DFT results

Task: estimate the DFT-PBEsol result for a film, in (10-10) orientation, of Ca6AuSb2 (about 14 Å thick (on the ordered crystal's own axes), with Sr for the outermost Ca).
Answer: D(E) averaged from about 0.2 eV below to about 0.2 eV above EF 0.459 states/eV per atom

Task: estimate the DFT (LDA) result for a neutral Ga vacancy in Ga2Sn2Bi in I4/mmm (25-atom cell, from the pure elements) (remark: doubtful: it includes the strain energy of another functional's geometry).
Answer: ΔEf 0.53 eV

Q: What does PET-OMat-S (machine-learned potential) give for the (101) IrNi4 surface in I4/m (9.0 Å film)?
A: The specific surface energy is 2.42 J/m2.

Task: estimate the DFT-PBEsol result for a neutral Ge antisite on the Si site (next to 3 Ge, 2 Si, 2 V and 3 W) in VWGeSi3 in Amm2 (36-atom cell, from the pure elements).
Answer: ΔEf 0.61 eV

Q: What does r2SCAN+rVV10 give for Zn on the Bi site in MgBi2O6 in P4_2/mnm (1 in 8)?
A: The total magnetization of the cell is 2.996 Bohr magnetons and the highest spin magnetic moment among all atomic sites is 0.459 Bohr magnetons.

Q: What does DFT-r2SCAN give for Mg3Sc2Au2Zn in P-4m2?
A: The a-axis lattice constant is 4.690 Å and the unit-cell parameter c is 6.747 Å.

Task: estimate the r2SCAN+D4 result for the (100) CaMg2Zn9 surface in C2/m (4.2 Å film) (remark: doubtful).
Answer: D(E) averaged from about 0.2 eV below to about 0.2 eV above EF 0.451 states/eV per atom

Q: What does PBEsol+DMFT give for Na substituting for Zr in ZrMnGa5 in P4/mmm (1 in 4)?
A: The largest paramagnetic-state d-shell local moment at long times is 1.441 Bohr magnetons and the largest instantaneous d-electron local moment is 2.313 Bohr magnetons.

Task: estimate the MACE-MPA-0 (machine-learned potential) result for Cs4Ta3BiO12 in Im-3m.
Answer: Poisson's ratio (Voigt–Reuss–Hill average) 0.171, aggregate compressional wave velocity VP 4.967 km s⁻¹, aggregate shear-wave velocity VS 3.128 km s⁻¹ and ΘD (elastic) 413.1 K

Task: estimate the DFT-HSE06 result for Na on the Ti site in Ti2Ag in I4/mmm (1 in 18).
Answer: D(E) averaged from about 0.4 eV below to about 0.4 eV above EF 0.435 states/eV per atom

Task: estimate the TASK result for a freestanding sheet of BaBi2O4 in R-3m (1 layer).
Answer: theoretical minimum direct band gap 4.456 eV

Q: What does DFT-r2SCAN give for Si substituting for Ga in Mn3GaC in R-3m (1 in 7)?
A: The a-axis lattice constant is 5.604 Å, the unit-cell parameter c is 6.861 Å, the ⟨dNN⟩ (dopant site, 12-fold coordination) is 2.758 Å and the volume change per atom is -0.729 %.